HSE gives the (Si(Al) + S(N)) complex in wurtzite aluminum nitride (P6₃mc) (ground-state configuration in each charge state) (remark: not checked against measurements) an algebraically smallest eigenvalue of Pij, the elastic dipole tensor, in the 0 charge state (positive if the crystal expands) of 12.9 eV, a second-largest principal component of the elastic dipole tensor for charge state 0 (positive if the defect expands the lattice) of 17.1 eV and a largest principal value of the elastic dipole tensor in charge state 0 (positive for lattice expansion) of 21.8 eV.
r²SCAN predicts that the (Cᵢ + Al(Si)) complex in 4H-silicon carbide (ground-state configuration in each charge state) (remark: not checked against measurements) has an algebraically smallest eigenvalue of Pij, the elastic dipole tensor, in the +1 charge state with EF at the valence-band edge (positive if the crystal expands) of 14.5 eV, a median eigenvalue of Pij for q = +1 and EF = Ev (positive = lattice expansion) of 18.2 eV and a highest elastic dipole principal value for the defect with charge +1, Fermi level at the top of the valence band (expansion positive) of 27.2 eV.
r²SCAN gives Sn on Ga's site next to a vacancy of N in wurtzite GaN (P63mc) (in its lowest form at each charge) (remark: not checked against measurements) an algebraically smallest eigenvalue of Pij, the elastic dipole tensor, in the +2 charge state with EF at the valence-band edge (positive if the crystal expands) of 5.4 eV, a median eigenvalue of Pij for q = +2 and EF = Ev (positive = lattice expansion) of 9.3 eV and a highest elastic dipole principal value for the defect with charge +2, Fermi level at the top of the valence band (expansion positive) of 12.1 eV.
r²SCAN gives S(Zn) in zinc blende ZnS (ground-state configuration in each charge state) (remark: not checked against measurements) an algebraically smallest eigenvalue of Pij, the elastic dipole tensor, in the +1 charge state with EF at the valence-band edge (positive if the crystal expands) of 2.4 eV, a median eigenvalue of Pij for q = +1 and EF = Ev (positive = lattice expansion) of 9.8 eV and a highest elastic dipole principal value for the defect with charge +1, Fermi level at the top of the valence band (expansion positive) of 10.2 eV.
DD-r2SCAN gives the (La(Hf) + Al(Hf)) complex in ordered Hf₀.₅Zr₀.₅O₂ (Pc) (atomically ordered alloy, global-minimum geometry for each charge state q) (remark: not checked against measurements) an algebraically smallest eigenvalue of Pij, the elastic dipole tensor, in the -2 charge state with EF at the valence-band edge (positive if the crystal expands) of 4.1 eV, a median eigenvalue of Pij for q = -2 and EF = Ev (positive = lattice expansion) of 15.1 eV and a highest elastic dipole principal value for the defect with charge -2, Fermi level at the top of the valence band (expansion positive) of 24.3 eV.
HSE predicts that Hf on Si's site next to Hf on Si's site in alpha-quartz SiO2 (P3221) (in its lowest form at each charge) (remark: the supercell may bias an open shell's anisotropy; not checked against measurements) has an algebraically smallest eigenvalue of Pij, the elastic dipole tensor, in the -1 charge state with EF at the valence-band edge (positive if the crystal expands) of 4.4 eV, a median eigenvalue of Pij for q = -1 and EF = Ev (positive = lattice expansion) of 9.5 eV and a highest elastic dipole principal value for the defect with charge -1, Fermi level at the top of the valence band (expansion positive) of 16.1 eV.
DD-r2SCAN gives the (Nb(Hf) + La(Hf)) complex in baddeleyite-type hafnium oxide (ground-state configuration in each charge state) (remark: not checked against measurements) an algebraically smallest eigenvalue of Pij, the elastic dipole tensor, in the 0 charge state (positive if the crystal expands) of 8.8 eV, a second-largest principal component of the elastic dipole tensor for charge state 0 (positive if the defect expands the lattice) of 14.5 eV and a largest principal value of the elastic dipole tensor in charge state 0 (positive for lattice expansion) of 20.6 eV.
HSEsol predicts that the (Hᵢ + Sr(La)) complex in rhombohedral lanthanum aluminate (R3̄c) (ground-state configuration in each charge state) (remark: rough, as the host's stress is far from linear; the supercell may bias an open shell's anisotropy; depends on the cell's size; not checked against measurements) has an algebraically smallest eigenvalue of Pij, the elastic dipole tensor, in the +1 charge state with EF at the valence-band edge (positive if the crystal expands) of -0.9 eV, a median eigenvalue of Pij for q = +1 and EF = Ev (positive = lattice expansion) of 4.6 eV and a highest elastic dipole principal value for the defect with charge +1, Fermi level at the top of the valence band (expansion positive) of 11.7 eV.
HSE predicts that Pt on Si's site next to interstitial Li in diamond cubic Si (Fd-3m) (in its lowest form at each charge) (remark: the spin is unsure) has an algebraically smallest eigenvalue of Pij, the elastic dipole tensor, in the 0 charge state (positive if the crystal expands) of -3.9 eV, a second-largest principal component of the elastic dipole tensor for charge state 0 (positive if the defect expands the lattice) of 1.8 eV and a largest principal value of the elastic dipole tensor in charge state 0 (positive for lattice expansion) of 9.7 eV.